DFT results

crystal	symmetry	system	functional	remark	result	experiment
tetragonal GaAgS2	P-4m2	lattice parameters set to AgGaSe2 values	r2SCAN0	-	theoretical bandgap 2.39 eV	unstrained GaAgS2 (chalcopyrite, I-42d): band gap = 2.76 eV
rhombohedral C6H18Cr2N12	R-3	pressurized to 1 GPa	DD-RSH-CAM	-	total magnetic moment per atom 0.16 μB/atom	-
tetragonal SbGaO2Se	P4mm	(001) biaxial strain, ε = -0.75%	r2SCAN meta-GGA	-	volume per atom 16.4 Å3/atom	-
Ta4WMo3	Fmmm	-	r2SCAN meta-GGA	-	volume per atom 16.7 Å3/atom	-
monoclinic TaPd3TeSe7	Pm	under uniaxial strain of -2.4% in the [001] direction	rVV10	-	volume per atom 22.7 Å3/atom	-
tetragonal AlPt2Cd	P4/mmm	-	HSE06 hybrid DFT	-	density of electronic states g(E) within roughly 0.2 eV on either side of the Fermi level 0.213 states/eV per atom; Fermi velocity averaged over the Fermi surface 10.58 10⁵ m/s	-
tetragonal NiK2H4	I4/mmm	-	DFT (PBEsol)	-	me* 0.97 m_e	-
tetragonal MgLi2GeTe4	I-4	-	DFT (PBEsol)	without LO-TO splitting	highest phonon wavenumber at q = 0 (without LO–TO splitting) 342 cm⁻¹	-
tetragonal FeNi	P4_2/mmc	P42/mmc before relaxation	MS-B86bl	-	total magnetic moment per atom 1.73 μB/atom	Fe0.5Ni0.5 (alloy, Fm-3m): saturation moment per atom = 1.56 μB (single crystal, 300 K, disordered, volume magnetization)
orthorhombic ordered Si0.5Ge0.375Sn0.125	Amm2	-	HSE06 hybrid DFT	-	volume per atom 22.7 Å3/atom	-
monoclinic VAgI4	C2	-	MACE-MPA-0 (machine-learned potential)	-	G_VRH 2.20 GPa; polycrystalline Young's modulus (Hill) 5.54 GPa; frequency of the highest optical mode at Γ in the computed cell 256.2 cm⁻¹; ν_VRH 0.259; longitudinal sound speed in the polycrystalline material 1.278 km/s; transverse sound velocity vt of the polycrystalline aggregate 0.730 km/s	-
tetragonal Co2Y2LaB2P3	I4/mmm	-	PET-OMat-S (machine-learned potential)	-	lowest optical phonon frequency at Γ (imaginary shown as negative) -28.71 cm⁻¹	-
tetragonal Mg4KPAs2	P4/mmm	pressurized to 2 GPa	QSGW	-	theoretical bandgap 1.88 eV	-
monoclinic MoVPtSe6	Cm	-	rev-vdW-DF2	-	volume per atom 20.2 Å3/atom	-
KBaMo6Te6	P-6	-	r2SCAN+SOC	-	volume per atom 26.8 Å3/atom	-
rhombohedral SnHfFeLiO6	R3	-	HSE06 hybrid DFT	not the ground state	volume per atom 11.2 Å3/atom	-
orthorhombic LuGe3	Cmcm	-	HSE06 hybrid DFT	-	density of electronic states g(E) within roughly 0.2 eV on either side of the Fermi level 0.264 states/eV per atom	-
Ca3Y	Cmmm	at 6 GPa	r2SCAN meta-GGA	-	first-shell Ca bond distance (max.) 4.112 angstrom; relative volume change -18.89 %	-
Ga4AlInN6	Cmmm	-	HISS	-	volume per atom 9.6 Å3/atom	-
triclinic ordered Ba1.5Sr0.5WO3F4	P1	-	DFT-LDA	doubtful	me* 1.99 m_e	-
trigonal ordered Cd0.25Hg0.5Zn0.25S	P3m1	-	DFT (PBEsol)	-	lowest optical phonon frequency at Γ (imaginary shown as negative) 20.94 cm⁻¹	-
tetragonal Al2Co3Ta	P4/mmm	-	r2SCAN meta-GGA	without LO-TO splitting	highest phonon wavenumber at q = 0 (without LO–TO splitting) 396 cm⁻¹	-
post-perovskite Fe2O3	-	(001) biaxial strain, ε = -2.4%	r2SCAN meta-GGA	-	density of electronic states g(E) within roughly 0.2 eV on either side of the Fermi level 0.287 states/eV per atom; spin polarization near the Fermi level 56.55 %; maximum atom-resolved spin moment 4.092 μB; average of the two in-plane principal stresses (tension taken as positive) -8.160 GPa	unstrained Fe2O3 (hematite, R-3c): ordered moment = 4.9 μB (for Fe, bulk)
orthorhombic ordered Hg0.75Zn0.25S0.25Te0.25Se0.5	Amm2	-	DFT (PBEsol)	-	ρ 7.375 g/cc; mean nearest-neighbour (NN) spacing 2.566 angstrom; cell length a 4.238 angstrom; b 8.590 angstrom; lattice parameter c 12.18 angstrom; average Hg-site bond length (4 nearest neighbors) 2.676 angstrom	-